Task: estimate the LDA result for BaPtIrGe2 [I-4m2].
Answer: V/N 20.7 Å³/atom

Q: What does PBEsol give for Fe2P-type Pd2Ge (+2% biaxial strain in the (0001) plane)?
A: The V/N is 14.7 Å³/atom.